First-principles data

1. SiO2(101) (α-cristobalite, 4.9 single silanols/nm²), band of the antisymmetric C-H stretch of CH3 bonded to N (the higher in wavenumber of 2 such; 5 modes per cell) at the reacting site after the step Hf-O-H* + Hf(NMe2)4 → Hf-O-Hf(NMe2)3* + HNMe2 (earlier: HfCl4 binds at O-H and loses Cl as HCl, then H2O replaces the grafted group's Cl with OH, releasing HCl (three times)), 1.6 nm² cell: r2SCAN+rVV10 (remark: such values missed their lab check in r2SCAN+rVV10; the product may have lower forms) harmonic wavenumber (intensity-weighted mean) 3067 cm-1, anharmonic wavenumber (Morse estimate) 2937 cm-1, harmonic wavenumber with D in place of H 2269 cm-1